At the r²SCAN level, Sc₂Be₁₇ [R-3m] shows a volume of 9.4 Å³/atom.
At the r2SCAN+rVV10 level, Rb6PbBr8 [R-3] shows a volume of 38.2 Å³/atom.
According to rev-vdW-DF2, CaSnF₆ [R-3] has a volume of 16.1 Å³/atom.
According to r²SCAN, Ge₂Nb₇N₆ [P-6m2] has a volume of 12.0 Å³/atom.
According to r2SCAN+rVV10, Li3CdAsSe [R-3m] has a volume of 19.2 Å³/atom.
According to r2SCAN+rVV10, Cd2BeTe2I2 [C2] has a volume of 32.8 Å³/atom.
At the r2SCAN+U level, TlCa₅Co₂(SeO₃)₈ [P2/c] shows a volume of 16.4 Å³/atom.
According to r²SCAN, Ti3NbC4 [Cmmm] has a volume of 10.5 Å³/atom.
At the r²SCAN level, Sc₂Rh [I4/mmm] shows a volume of 19.4 Å³/atom.
According to r²SCAN, Ta₄Pt₅Ge₅ [I-4] has a volume of 19.3 Å³/atom.
At the r²SCAN level, Mo₆Ni₁₆Si₇ [Fm-3m] shows a volume of 11.6 Å³/atom.
At the r²SCAN level, Sc₂Hf₃O₃ [P6₃/mmc] shows a volume of 14.1 Å³/atom.